compound & system & method & remark & defect charge transition energy (0/-1) above the valence band edge of orthorhombic Hf₀.₅Zr₀.₅O₂ [eV] \\
\hline
an O vacancy with 2 N in place of 2 O beside it near the interface of orthorhombic Hf0.5Zr0.5O2(100) on amorphous SiO2 & 0.3 Å into the orthorhombic Hf0.5Zr0.5O2 from interface 1 & HSE06 hybrid DFT & one site in one model; one charge is only metastable; the defect moves or rebonds away from this site; includes a wider rearrangement of the stack; this method missed its lab check & 6.81 \\